[HSE03] Ni₂SmP₂ (space group Fmmm), +1% (001) biaxial strain: average DOS within approximately ±0.4 eV of the Fermi level = 0.387 states/eV per atom, highest spin moment of any atom = 5.167 μ_B
[PET-MAD-S 1.6+D3(BJ) (machine-learned potential)] Ga₂Te₅ (space group I4/m): Tr(κL)/3 at 300 K = 3.081 W/m-K, in-plane (⊥ c) lattice thermal conductivity at 300 K = 2.674 W/m-K, κL,c(300 K) = 3.896 W/m-K, directionally averaged lattice thermal conductivity at 300 K without isotope scattering = 3.144 W/m-K
[DFT-LDA] As₂SSe₂ (space group C2/m): heat of formation = -0.16 eV atom⁻¹
[PET-OMAD-S (machine-learned potential)] Hg₃ZnSe₂Te₂ (space group Cmm2) (remark: without LO-TO splitting): ω_max(Γ) = 195 1/cm
[HSE] SnCu₄In (space group F4̄3m): average DOS within approximately ±0.2 eV of the Fermi level = 0.201 states/eV per atom
[r²SCAN] CdNaAsO₄ (space group I4̄), at the lattice parameters of NaZnAsO₄: calculated band gap Eg = 3.06 eV
[r2SCAN+D3(BJ)] SrO (space group P6₃/mmc), hexagonal wurtzite as starting point: energy relative to the rock-salt phase = 104.6 meV/atom
[GFN1-xTB (tight binding)] 4H-Ag (space group P6₃/mmc), +1% (0001) biaxial strain (remark: without LO-TO splitting): ω_max(Γ) = 169 1/cm
[HSE] Ga₂VTa (space group Amm2), -0.8% (001) biaxial strain (remark: without LO-TO splitting): ω_max(Γ) = 317 1/cm
[DFT-LDA] ZnBeS₂ (space group Pmn2₁): CBM effective mass = 0.39 m_0
[DFT-LDA] HgCaSrF₆ (space group Imm2): B0 = 101 GPa
[GGA-PBEsol] ScFrSe₂ (space group R3̄m): min. optical phonon freq. at Γ (imag. as negative) = 52.35 1/cm, ε∞ (isotropic average) = 7.239, n_avg (long-wavelength limit, mean over directions) = 2.691, birefringence Δn (ne − no) = -0.224
[HSE] A15 Cr₃Si, (001) plane strained biaxially by -3.6%, remaining dimensions unchanged: min. optical phonon freq. at Γ (imag. as negative) = 240.0 1/cm
[HSE] half-Heusler CoZrAs, +2.4% (001) biaxial strain (remark: without LO-TO splitting): ω_max(Γ) = 255 1/cm
[WC] Al₃Fe₂Mn (space group P4/mmm), external pressure of 4 GPa: average DOS within approximately ±0.2 eV of the Fermi level = 0.922 states/eV per atom, spin polarisation near the Fermi level = -71.69 %, highest spin moment of any atom = 2.061 μ_B
[HSE] V2CO (space group R3m) (remark: doubtful: it includes the strain energy of another functional's geometry): heat of formation = -1.22 eV atom⁻¹
[GGA-PBEsol] Mg3Zn3GeS8 (space group C2/m): volume per atom = 17.5 Å3/atom
[PET-OMAD-S+D3(BJ) (machine-learned potential)] Al₂GaScN₄ (space group R3m), (0001) plane strained biaxially by +2.25%, remaining dimensions unchanged: strain energy Es = 14.88 meV/atom, average in-plane normal stress (+ tensile, − compressive) = 8.883 GPa
[r²SCAN] Ba3Sc2ZrO9 (space group P-3m1), +1.5% biaxial strain in the (11-20) plane (remark: without LO-TO splitting): ω_max(Γ) = 691 1/cm
[GGA-PBEsol] GaTlCl₂F₄ (space group C2/m) (remark: doubtful): total (electronic + ionic) dielectric constant = 11.2
[HISS+SOC] Hg₇S₂Se₂Te₃ (space group R3m): calculated band gap Eg = 0.00 eV
[GGA-PBEsol] two-layer pseudowollastonite (CaSiO3) (space group C2/c), -1% biaxial strain in the (001) plane (remark: without LO-TO splitting): ω_max(Γ) = 1146 1/cm
[r²SCAN] Sn₂ZnMgSe₃Te (space group Cm): hole eff. mass (directional harmonic avg.) = 0.285 m_0, arithmetic mean of the Voigt and Reuss shear moduli = 14.53 GPa, VRH Young's modulus = 37.26 GPa, Γ-point frequency of the computational cell's topmost phonon branch = 248.8 1/cm, Hill-averaged Poisson ratio = 0.282, vL (polycrystal) = 3.060 km/s
[PBEsol on HSE06 bands+SOC] LiKTe (space group P4/nmm) (remark: doubtful): spherically averaged electron mobility μn (300 K) = 104.1 cm²/(V s), electron mobility perpendicular to the c axis at 300 K = 104.8 cm²/(V s), c-axis component of the electron mobility tensor at 300 K = 102.7 cm²/(V s)